First-principles data

| Crystal | Symmetry | Method | Remark | Result |
|---|---|---|---|---|
| MgPb2S3 | Immm | AM05 | doubtful | orientationally averaged effective hole mass (harmonic average) 0.268 m_e |
| Al3GaC2O2 | Fmm2 | HISS | doubtful | orientationally averaged effective hole mass (harmonic average) 0.561 m_e |
| K2CdSnCl6 | R-3 | TASK | - | orientationally averaged effective hole mass (harmonic average) 0.981 m_e |
| K5RbTe2F2 | I4/mmm | PBEsol | - | orientationally averaged effective hole mass (harmonic average) 0.627 m_e; modulus of rigidity (Hill average) 14.62 GPa; aggregate Young's modulus Y (VRH) 35.93 GPa; maximum phonon frequency at Γ (simulation cell) 230.7 1/cm; Rb3TeF–K3TeF mixing energy (Pm-3m endmembers as reference) 3.796 meV/atom; Poisson's ratio (Hill) 0.229 |
| Gd3Cu2AgO6 | C2/m | PBEsol | - | orientationally averaged effective hole mass (harmonic average) 1.425 m_e; modulus of rigidity (Hill average) 30.32 GPa; aggregate Young's modulus Y (VRH) 83.83 GPa; maximum phonon frequency at Γ (simulation cell) 642.2 1/cm; max. atomic spin moment m_s 6.836 μ_B; GdCuO2–GdAgO2 mixing energy (R-3m endmembers as reference) 11.03 meV/atom |
| Rb2Cu2HfS4 | C222 | HLE17 | doubtful | orientationally averaged effective hole mass (harmonic average) 2.953 m_e |
| Pb2GeSSe2 | I4mm | r2SCAN | - | orientationally averaged effective hole mass (harmonic average) 0.318 m_e |
| ZnCdCl4 | P2221 | PBEsol | - | orientationally averaged effective hole mass (harmonic average) 1.207 m_e |